DFT results

formula & case & method & remark & result \\
\hline
cubic yttrium sesquioxide & ($\mathrm{F_{O}}$ + $\mathrm{Si_{Y}}$) complex, charge +2, C1 symmetry, local vibrational mode: the 3rd highest of 4, mainly a stretch of O-Si & r2SCAN meta-GGA & its lab check passed, but had no case like this & isotope shift of the harmonic wavenumber (³⁰Si in place of ²⁸Si at the defect's Si) -8.5 cm-1; isotope shift of the harmonic wavenumber (¹⁸O in place of ¹⁶O at an O 1.69 Å from the defect's Si) -19.9 cm-1 \\
hexagonal lanthanum sesquioxide & ($\mathrm{N_{O}}$ + $\mathrm{Zr_{La}}$) complex, charge 0, at a 4-fold site of O, C3v symmetry, local vibrational mode: the highest of 2, mainly a stretch of Zr-N & r2SCAN meta-GGA & its lab check passed, but had no case like this & isotope shift of the harmonic wavenumber (¹⁵N in place of ¹⁴N at the defect's N) -16.3 cm-1 \\